Simulation summary

Within DFT (PBEsol), tetragonal Co2In3Ni (P4/mmm) is found to have a net magnetization of 0.2 Bohr magnetons per atom.

Within DFT (LDA), cubic Ag2ScZn (Fm-3m) is found to have a N(E) within ~0.2 eV of E_F of 0.594 states/eV per atom and an average v_F of 5.314 10⁵ m/s.

tetragonal Ta5Ti2W (P-4m2) was studied in EAM (force field) (remark: without LO-TO splitting), where its highest-frequency Γ mode without LO–TO splitting equals 225 cm^-1.

Within PBEsol+D3(BJ)-ATM, monoclinic Al4Au2Sc3 (C2/m) is found to have a heat of formation of -0.7 eV per atom.

orthorhombic Fe4Ge4Hf2Nb (Immm) (ferromagnetic configuration) was studied in BEEF-vdW, where its N(E) within ~0.4 eV of E_F equals 0.798 states/eV per atom, its spin polarization near E_F equals -38.00 % and its largest local spin magnetic moment μ_spin equals 1.683 Bohr magnetons.

Within DFT (PBEsol), MnFe4Co4Ni (P4mm) is found to have a N(E) within ~0.2 eV of E_F of 1.339 states/eV per atom, a spin polarization near E_F of 0.17 % and a largest local spin magnetic moment μ_spin of 2.296 Bohr magnetons.

Ti5N4 (R-3m) (on the lattice of Hf5N4) was studied in DFT (r2SCAN) (remark: doubtful: a control may not isolate what it is meant to, or may not be quite as described), where its N(E) within ~0.2 eV of E_F equals 0.709 states/eV per atom.

orthorhombic BCCoSc (Pmc2_1) was studied in MACE-MPA-0 (machine-learned potential), where its Debye temperature Θ_D from the average sound velocity equals 634.1 K.

Within DFT (LDA), monoclinic CSe2Sn6 (C2/m) is found to have a N(E) within ~0.2 eV of E_F of 0.370 states/eV per atom.

cubic BaCrO6SnSr (F-43m) (under biaxial strain of -1.5% in the (001) plane) was studied in DFT (PBEsol), where its N(E) within ~0.2 eV of E_F equals 0.475 states/eV per atom, its spin polarization near E_F equals 100 %, its largest local spin magnetic moment μ_spin equals 1.886 Bohr magnetons, its strain energy equals 6.481 meV/atom and its direction-averaged in-plane stress σ_ip (positive for tension) equals -5.444 GPa.

Within hybrid DFT (HSE06), tetragonal RuScZn5 (P4/mmm) (under biaxial strain of -1.2% in the (001) plane) is found to have a N(E) within ~0.2 eV of E_F of 0.498 states/eV per atom, a strain energy of 1.287 meV/atom and a direction-averaged in-plane stress σ_ip (positive for tension) of -0.896 GPa.

Within HSEsol, Ag2CdZn3Ga2S8 (P1) is found to have a calculated electronic band gap of 2.5 eV.

rhombohedral double perovskite Ba2BiO6Ta was studied in hybrid DFT (HSE06), where its atomic volume equals 16 A^3/atom.

4H-SZn (P6_3mc) was studied in PBE0, where its calculated minimum direct band gap equals 3.932 eV. Experiment gives it a band gap of 3.85 eV (4H).

Within EAM (force field), Pd2Co3Ni2 (R3m) (-1% biaxial strain in the (11-20) plane) is found to have an atomic volume of 12 A^3/atom.

Within DFT (r2SCAN), trigonal Fe3O14SbSi2Sr3 (P321) (moments aligned ↑↑↓) is found to have a net magnetization of 0.2 Bohr magnetons per atom.